TPSS predicts that AuSn2In [P4/mmm] (remark: doubtful) has a ⟨v_F⟩ of 11.44 10⁵ m/s.
DFT-HSE06 predicts that tetragonal Ca2SiSr [No. 123] has a ⟨v_F⟩ of 3.855 10⁵ m/s, an isotropic shear modulus μ (Hill approximation) of 15.78 GPa, a VRH Young's modulus of 38.57 GPa, a C11 of 54.48 GPa, a C12 of 0.24 GPa and a C13 of 15.07 GPa.
DFT-PBEsol gives tetragonal In2Rh [No. 123] a ⟨v_F⟩ of 7.233 10⁵ m/s, an isotropic shear modulus μ (Hill approximation) of 48.12 GPa, a VRH Young's modulus of 126.1 GPa, an unscreened plasma energy averaged over polarisation directions of 6.083 eV, an in-plane Drude plasma frequency of 6.665 eV and an ω_p ∥ c of 4.708 eV.
DFT (LDA) predicts that monoclinic AgIn2Zn [No. 6] (remark: doubtful) has a ⟨v_F⟩ of 11.15 10⁵ m/s.
MVS gives cubic NbRhTaTi [No. 216] (on the lattice of TiTaMoRh) (remark: doubtful) a ⟨v_F⟩ of 3.088 10⁵ m/s.
DFT-r2SCAN predicts that hcp Ca has a ⟨v_F⟩ of 4.111 10⁵ m/s, an isotropic shear modulus μ (Hill approximation) of 7.01 GPa, a VRH Young's modulus of 18.57 GPa, an energy relative to fcc of 2.58 meV atom⁻¹, a Poisson's ratio (Voigt–Reuss–Hill average) of 0.325 and a longitudinal sound velocity v_l (polycrystalline) of 4.205 km s⁻¹. In experiments on Ca (fcc, Fm-3m), the shear modulus is 7.4 GPa, the Young's modulus is 20 GPa and the Poisson's ratio is 0.31 (polycrystal, derived from measured elastic moduli). In experiments on Ca (α (Cu type, fcc), Fm-3m), the longitudinal speed of sound is 4180 m/s.
r²SCAN+rVV10 gives tetragonal CaCu2Zr [No. 123] (remark: doubtful) a ⟨v_F⟩ of 3.089 10⁵ m/s.
GAM predicts that tetragonal MgTi [No. 129] (remark: doubtful) has a ⟨v_F⟩ of 2.967 10⁵ m/s.
DFT-HSE06 gives tetragonal CaLaNi [No. 107] (remark: doubtful) a ⟨v_F⟩ of 3.496 10⁵ m/s.
MS-B86bl predicts that CaY2Ru [P4/mmm] (remark: doubtful) has a ⟨v_F⟩ of 2.912 10⁵ m/s.
MS2 predicts that tetragonal MgPt2Zn [No. 123] (remark: doubtful) has a ⟨v_F⟩ of 8.279 10⁵ m/s.
DFT-r2SCAN predicts that monoclinic AlAs2Sb [No. 8] (remark: doubtful) has a ⟨v_F⟩ of 10.77 10⁵ m/s.
DFT-r2SCAN gives tetragonal Fe2TiZr [No. 123] (remark: doubtful) a ⟨v_F⟩ of 3.446 10⁵ m/s.
HISS gives tetragonal RhTi2 [No. 139] (-1.2% biaxial strain in the (001) plane) a ⟨v_F⟩ of 5.571 10⁵ m/s, an E(ε) − E(0) of 4.450 meV atom⁻¹ and a ⟨σ_∥⟩ (tension positive) of -4.152 GPa.
DFT-HSE06 predicts that hexagonal AsLaSb [No. 187] (remark: doubtful) has a ⟨v_F⟩ of 8.340 10⁵ m/s.
r²SCAN+D3(BJ)-ATM gives TiZn [P4/nmm] (on the lattice of TiAg) (remark: doubtful) a ⟨v_F⟩ of 2.820 10⁵ m/s.
SCAN predicts that cubic AsCu3 [No. 221] (at 3 GPa) (remark: doubtful) has a ⟨v_F⟩ of 9.888 10⁵ m/s.
DFT-PBEsol predicts that rhombohedral CuNiSr2 [No. 160] (on the lattice of Sr2AuCu) (remark: doubtful) has a ⟨v_F⟩ of 3.645 10⁵ m/s, an ω_p ∥ c of 3.399 eV and an out-of-plane (c-axis) ρλ product of 22.38 10⁻¹⁶ Ω m².
DFT (LDA) predicts that cubic Ir3Ni [No. 221] has a ⟨v_F⟩ of 2.903 10⁵ m/s, a spin polarization around the Fermi energy of -0.36 %, an isotropic shear modulus μ (Hill approximation) of 169.8 GPa, a VRH Young's modulus of 439.6 GPa, a C11 of 530.8 GPa and a C12 of 269.5 GPa.
N12-SX predicts that tetragonal BiTe3 [No. 123] has a ⟨v_F⟩ of 13.97 10⁵ m/s.
DFT (LDA) predicts that hcp In [No. 194] (remark: doubtful) has a ⟨v_F⟩ of 13.62 10⁵ m/s.
optB88-vdW gives orthorhombic AgAuIn2 [No. 38] (on the lattice of AgZnIn2) (remark: doubtful) a ⟨v_F⟩ of 11.04 10⁵ m/s.
optPBE-vdW gives tetragonal AgPdY2 [No. 123] (+1% biaxial strain in the (110) plane) (remark: doubtful) a ⟨v_F⟩ of 4.555 10⁵ m/s.
vdW-DF3-opt1 gives tetragonal AgZn [No. 129] (remark: doubtful) a ⟨v_F⟩ of 11.46 10⁵ m/s.